Computed values

Compound & Space group & Case & Method & Result \\
\hline
WC-type MoN & P-6m2 & (10-11) surface & DFT-r2SCAN & surface energy σ 1.79 J/m^2 \\
Na2N2F & R-3m & - & phonons alone in r²SCAN, at 300 K & electron MFP at 300 K from r²SCAN 6.3 nm \\
SrPbTeO6 & P312 & - & DD-RSH-CAM with spin-orbit coupling & calculated lowest direct band-to-band transition energy minus band gap in DD-RSH-CAM 0.10 eV \\
Zr4AgIn3 & I4/mmm & - & DFT-r2SCAN & volume 21.4 Å^3/atom \\